Simulation summary

strontium magnesium phosphide (Sr3Mg2P4) (space group C2/m) | r²SCAN | heat of formation -1.15 eV per atom
ordered ScSi1.25Ge0.75 (space group Cm) | optB88-vdW (remark: doubtful: it includes the strain energy of another functional's geometry) | heat of formation -0.50 eV per atom
TaW3S5Se3 (space group Cm) | vdW-DF-cx (remark: doubtful: it includes the strain energy of another functional's geometry) | heat of formation -0.91 eV per atom
intermetallic AuHg5 (space group P2_1/m) | r²SCAN | heat of formation 0.06 eV per atom
intermetallic RuBi2 (space group Pnnm) | LDA | heat of formation 0.10 eV per atom
BaAuBi (space group P63/mmc) | GGA-PBEsol | heat of formation -0.81 eV per atom
magnesium lead tin telluride (MgPb3SnTe5) (space group R-3m), ordered R3m structure with 14% unlike-atom pairs | r²SCAN | heat of formation -0.54 eV per atom
C6H16O4P2 (space group P-1) | rVV10 | heat of formation -0.40 eV per atom
Fe3Co3Pt2 (space group Pmm2) | HSE06 (remark: doubtful: it includes the strain energy of another functional's geometry) | heat of formation -0.30 eV per atom
cesium sodium phosphide (Cs2NaP) (space group P6_3/mmc) | GGA-PBEsol | heat of formation -0.26 eV per atom
nickel tin antimonide (Ni4Sn3Sb) (space group C2/c) | r²SCAN | heat of formation -0.25 eV per atom
Cd8SSe7 (space group P3m1) | AM05 (remark: doubtful: it includes the strain energy of another functional's geometry) | heat of formation -0.58 eV per atom
perovskite-type SmRh3B | GGA-PBEsol | heat of formation -0.56 eV per atom
intermetallic Hf5Pd (space group Cmmm) | GGA-PBEsol | heat of formation -0.17 eV per atom
hafnium titanium iron arsenide (HfTiFe3As2) (space group R3m) | r²SCAN | heat of formation -0.36 eV per atom
yttrium aluminum carbide (YAlC) (space group Cmcm) | r²SCAN | heat of formation -0.56 eV per atom
intermetallic VPb (space group P2_13) | r²SCAN (remark: doubtful: two programs disagree under PBEsol) | heat of formation 0.50 eV per atom
intermetallic Zr5Cu2In (space group I4/mmm) | r²SCAN | heat of formation -0.19 eV per atom
intermetallic IrCo3Ag3Cu (space group P-4m2) | LDA (remark: doubtful: it includes the strain energy of another functional's geometry) | heat of formation 0.43 eV per atom
Ba3As2P (space group P-62m) | r²SCAN | heat of formation -1.28 eV per atom
hafnium indium carbide (Hf4InC3) (space group P6_3/mmc) | WC (remark: doubtful: it includes the strain energy of another functional's geometry) | heat of formation -0.95 eV per atom
ordered CuGa0.5Al0.5TeSe (space group C2) | mBEEF (remark: doubtful: it includes the strain energy of another functional's geometry) | heat of formation -0.48 eV per atom
ordered Ge4BiAs0.5P1.5 (space group Pm) | MACE-MPA-0 (machine-learned potential) | heat of formation 0.16 eV per atom
Mg2SnTe4 (space group I-42m) | HSE06 | heat of formation -0.64 eV per atom
lead mercury zinc sulfide (Pb3HgZnS5) (space group R3m) | SevenNet-0 (machine-learned potential) | heat of formation -0.40 eV per atom
tungsten vanadium sulfide (W3VS8) (space group P-6m2) | rev-vdW-DF2 | heat of formation -0.99 eV per atom
intermetallic Pt5Ni3 (space group R-3m) | r²SCAN | heat of formation -0.11 eV per atom
intermetallic SrIr2In9 (space group P6/mmm) | TM (remark: doubtful: it includes the strain energy of another functional's geometry) | heat of formation -0.25 eV per atom
MoW3NiSi7 (space group Pmm2) | GGA-PBEsol | heat of formation 0.07 eV per atom
RuIn2 (space group Fddd) | r²SCAN (remark: doubtful: it includes the strain energy of another functional's geometry) | heat of formation -0.02 eV per atom
BeZnSeTe (space group I-4m2) | HSE06 | heat of formation -0.67 eV per atom
potassium molybdenum osmium oxide (KMoOsO6) (space group P312) | GGA-PBEsol (remark: doubtful) | heat of formation -1.58 eV per atom